Calculated properties

When interstitial O₂ in amorphous Ga-Zn-O (Ga:Zn = 5:1) (at a site beside a void where it rests at charge 0 as a triplet O2 molecule, with O bonded to no metal, and O bonded to no metal) is calculated with HISS (remark: a learned potential made the glass; not checked against measurements, and a related check on crystals missed; one site in one model), the effective correlation energy U is 0.38 eV.
We ran HISS on Si replacing Hf near the interface of (100)-oriented orthorhombic Hf₀.₅Zr₀.₅O₂ on amorphous SiO₂ (6.3 Å into the orthorhombic Hf0.5Zr0.5O2 from interface 1, at a site bonded to 7 O) (remark: one site in one model; the same calculation in HSE06 missed its lab check) and found that its U_eff = E(q+1) + E(q−1) − 2E(q) at q = 0 is 4.34 eV and its U_eff = E(q+1) + E(q−1) − 2E(q) at q = -1 is -0.05 eV.
When interstitial H near the Si₂N₂O/Si(001) interface (8.4 Å into the Si from interface 1, bonded to 2 Si at charge +1, bonded to 1 Si at charge -1) is calculated with HSE (remark: one site in one model; this method missed its lab check), the U_eff = E(q+1) + E(q−1) − 2E(q) at q = 0 is -0.28 eV.
When gallium vacancy in the vicinity of the interface between a pseudomorphic Al₀.₂₅Ga₀.₇₅N layer and GaN(0001) (6.1 Å into the Al0.25Ga0.75N from interface 2, the N face, (000-1), of GaN against Al0.25Ga0.75N, at a site bonded to 4 N) is calculated with r²SCAN (remark: one site in one model; the defect moves or rebonds away from this site; includes a wider rearrangement of the stack; not converged with the cell's size; the same calculation in HSE06 missed its lab check), the U_eff = E(q+1) + E(q−1) − 2E(q) at q = +3 is 0.89 eV.
We ran HSE on an O vacancy near the interface of orthorhombic HfO₂(100) on amorphous Al₂O₃ (5.8 Å into the orthorhombic HfO2 from interface 2, at a site bonded to 3 Hf) (remark: one site in one model; this method missed its lab check) and found that its U_eff = E(q+1) + E(q−1) − 2E(q) at q = +1 is 0.45 eV, its U_eff = E(q+1) + E(q−1) − 2E(q) at q = 0 is 1.30 eV and its U_eff = E(q+1) + E(q−1) − 2E(q) at q = -1 is -0.09 eV.
We ran r²SCAN on oxygen vacancy (V_O) in the vicinity of the HfO₂/GaN(0001) interface (3.5 Å into the amorphous HfO2 from interface 2, the N face, (000-1), of GaN against HfO2, at a site bonded to 4 Hf) (remark: one site in one model; includes a wider rearrangement of the stack; a nearby site is lower; a lower state of another sort isn't counted; not converged with the cell's size; a lower structure may be missing; the same calculation in HSE06 missed its lab check) and found that its U_eff = E(q+1) + E(q−1) − 2E(q) at q = +1 is -1.32 eV.
We ran TASK on an O vacancy near the interface of SiO₂ deposited on the polar faces of Al₀.₂₅Ga₀.₇₅N (4.4 Å into the amorphous SiO2 from interface 1, the metal face, (0001), of Al0.25Ga0.75N against SiO2, at a site bonded to 2 Si) (remark: one site in one model; includes a wider rearrangement of the stack; not converged with the cell's size; the same calculation in HSE06 missed its lab check) and found that its U_eff = E(q+1) + E(q−1) − 2E(q) at q = +1 is 0.81 eV.
When a Si vacancy near the interface of nitrided SiO₂ on the polar faces of 4H-SiC (3.2 Å into the 4H-SiC from interface 1, the Si face, (0001), of 4H-SiC against nitrided SiO2, at a site bonded to 4 C) is calculated with HISS (remark: one site in one model; the same calculation in HSE06 missed its lab check), the U_eff = E(q+1) + E(q−1) − 2E(q) at q = -2 is 0.57 eV and the U_eff = E(q+1) + E(q−1) − 2E(q) at q = -3 is 0.57 eV.